Lu5BiSe4 (space group Immm) by r2SCAN => E_f -1.57 eV atom⁻¹
TcF₆ (technetium hexafluoride) (space group No. 148), external pressure of 1 GPa by rVV10 => V/N 12.9 Å³ per atom
C14H10N4Se4 (space group P-1) by r²SCAN+D3(BJ) => E_f 0.13 eV atom⁻¹
Pt₂Zr₃Si₄ (space group No. 12), -0.75% equibiaxial strain in (010) by PET-OMat-S (machine-learned potential) => E_strained − E_unstrained 1.304 meV/atom, mean in-plane stress (negative in compression) -1.649 GPa
zinc-blende cadmium(II) sulfide (space group No. 216) by r²SCAN+SOC => conduction-band effective mass 0.15 m_0 [expt.: CdS (P63mc): electron mass = 0.2 m_e (0 K)]
GaNiMgO₄ (space group No. 74), -0.5% equibiaxial strain in (100) by PBEsol => magnetic moment 0.14 μ_B/atom
W4Te7Se (space group Cm) by HSE06@PBE => calculated band gap 1.19 eV
AsSb (space group No. 194) by LDA (remark: doubtful: it includes the strain energy of another functional's geometry) => energy per atom referenced to the C2/m structure 113.9 meV/atom
B₄N₃Sb (space group No. 38) by HSE06 => N(E) within ~0.2 eV of EF 0.123 states/eV per atom
CdSrSCl₂ (space group No. 10) by rVV10 => lowest zone-center optical phonon frequency (negative if imaginary) 24.45 cm-1
SrMg2Cu2 (space group I4/mmm) by HSE06 => incompressibility 41 GPa
Mg₂Sn₃Se₂Te₃ (space group No. 71), +1.5% equibiaxial strain in (001) by HSE06 => V/N 28.5 Å³ per atom